Computed values

wz-GaN:Be,Ge with 8.33% Be and 8.33% Ge as percentages of all cation sites, fully relaxed, one Ga₄₀Be₄Ge₄N₄₈ SQS, uniform switching through the layered hexagonal (P6_3/mmc) structure; r2SCAN meta-GGA (remark: the same calculation in r2SCAN+rVV10 missed its lab check; real films switch at far lower fields); intrinsic Ec from the steepest slope of the path (forward): 36.6 MV/cm; theoretical intrinsic coercivity from the steepest slope of the polarization-reversal path, backward: 36.1 MV/cm
Y,V-codoped polar orthorhombic HfO₂ (Pca2₁) with 3.12% Y and 3.12% V on the cation sites, zero stress, single Hf₃₀YVO₆₄ SQS, homogeneous polarization switching via Pbcm, O ions crossing the cation planes; r2SCAN meta-GGA (remark: the same calculation in r2SCAN+rVV10 missed its lab check; real films switch at far lower fields); intrinsic Ec from the steepest slope of the path (forward): 17.5 MV/cm; theoretical intrinsic coercivity from the steepest slope of the polarization-reversal path, backward: 16.7 MV/cm